Computed values

According to PET-OMat-S (machine-learned potential), rhombohedral TaCoNiAl [R-3m] (2 + 2 superlattice) has a GH of 53.98 GPa, a Young's modulus E in the Hill approximation of 148.2 GPa, a Poisson's ratio νH in the Hill approximation of 0.373, a longitudinal wave speed cL in a polycrystal of 5.114 km/s, a transverse wave speed cT in a polycrystalline solid of 2.300 km/s and a θD from the mean sound velocity of 326.4 K.
At the EAM (force field) level, tetragonal Fe2Pt2NiAuCu2 [P-4m2] (1 + 1 superlattice) shows a GH of 46.22 GPa, a Young's modulus E in the Hill approximation of 127.2 GPa, a Poisson's ratio νH in the Hill approximation of 0.376, a longitudinal wave speed cL in a polycrystal of 4.004 km/s, a transverse wave speed cT in a polycrystalline solid of 1.784 km/s and a θD from the mean sound velocity of 257.2 K.
According to PET-OMAD-S (machine-learned potential), trigonal TiNbPd4Al2 [P-3m1] (2 + 2 superlattice) has a GH of 56.11 GPa, a Young's modulus E in the Hill approximation of 151.2 GPa, a Poisson's ratio νH in the Hill approximation of 0.347, a longitudinal wave speed cL in a polycrystal of 5.404 km/s, a transverse wave speed cT in a polycrystalline solid of 2.615 km/s and a θD from the mean sound velocity of 349.5 K.
According to MACE-MPA-0 (machine-learned potential), tetragonal Zr4Ni [I4/m] has a GH of 32.51 GPa, a Young's modulus E in the Hill approximation of 88.40 GPa, an elastic tensor component C11 of 154.5 GPa, an elastic tensor component C12 of 77.25 GPa, an elastic tensor component C13 of 80.71 GPa and an elastic tensor component C33 of 157.7 GPa.
At the PET-OMat-S (machine-learned potential) level, orthorhombic Nb2CoIrNi8 [Pmn21] (2 + 2 superlattice) shows a GH of 108.9 GPa, a Young's modulus E in the Hill approximation of 280.6 GPa, a Poisson's ratio νH in the Hill approximation of 0.288, a longitudinal wave speed cL in a polycrystal of 5.958 km/s, a transverse wave speed cT in a polycrystalline solid of 3.249 km/s and a θD from the mean sound velocity of 469.2 K.
At the MACE-MPA-0 (machine-learned potential) level, orthorhombic V2Ru2CoNiPt2 [Pmmm] (1 + 1 superlattice) shows a GH of 137.3 GPa, a Young's modulus E in the Hill approximation of 347.3 GPa, a Poisson's ratio νH in the Hill approximation of 0.265, a longitudinal wave speed cL in a polycrystal of 5.819 km/s, a transverse wave speed cT in a polycrystalline solid of 3.292 km/s and a θD from the mean sound velocity of 460.0 K.
According to GGA-PBEsol, tetragonal Hf4Fe3Ir [P4/mmm] has a GH of 62.73 GPa, a Young's modulus E in the Hill approximation of 169.7 GPa, an elastic tensor component C11 of 260.6 GPa, an elastic tensor component C12 of 154.5 GPa, an elastic tensor component C13 of 156.5 GPa and an elastic tensor component C33 of 269.5 GPa.
At the EAM (force field) level, Mg4PdPtCu6 [R-3m] (1 + 1 superlattice) (remark: doubtful: it relaxed to a cell whose proportions differ from the given one's by over 8%) shows a GH of 35.89 GPa, a Young's modulus E in the Hill approximation of 96.66 GPa, an elastic tensor component C11 of 144.0 GPa, an elastic tensor component C12 of 76.98 GPa, an elastic tensor component C13 of 81.90 GPa and an elastic tensor component C33 of 182.7 GPa.